crystal  space group  system  functional  remark  average inverse relaxation time for phonon-defect scattering at 0.5 THz (mass term only) [ns⁻¹]  average inverse relaxation time for phonon-defect scattering at 1 THz (mass term only) [ns⁻¹]  average inverse relaxation time for phonon-defect scattering at 1.5 THz (mass term only) [ns⁻¹]  average inverse relaxation time for phonon-defect scattering at 2 THz (mass term only) [ns⁻¹]  average inverse relaxation time for phonon-defect scattering at 3 THz (mass term only) [ns⁻¹]  average inverse relaxation time for phonon-defect scattering at 4 THz (mass term only) [ns⁻¹]
indium gallium zinc oxide (ZnInGaO4)  R3m  iron at the gallium position, ordered approximant, q = +1 defect with 4 unpaired e⁻, 1E20 defects/cc, free-carrier scattering not included  HSE06 (partly with r²SCAN force constants) + T-matrix and Boltzmann transport  the same calculation in r2SCAN missed its lab check on dopants that give free carriers; leaves out scattering by the defect's spin or reorientation; the change in the bonds probably reaches beyond the atoms calculated; the real, disordered material conducts heat much less well  0.00021  0.0032  0.017  0.050  0.082  0.56